Computed values

K3SbO4 [P-43n], -4.5% biaxial strain in the (001) plane, other dimensions held; GGA-PBEsol; mean in-plane stress, positive in tension -4.783 GPa
HgCd2S2Se [P3m1], on the lattice of HgZn2S2Se; r2SCAN meta-GGA; calculated band gap 0.65 eV
Pt2VTa5 [P-4m2, no. 115], no spin; WC (remark: doubtful: it includes the strain energy of another functional's geometry); energy relative to the ferromagnetic start 3.45 meV per V atom
TiIrCuIn [F-43m], on the lattice of ZrIrCuIn; r2SCAN meta-GGA; bulk modulus 114 GPa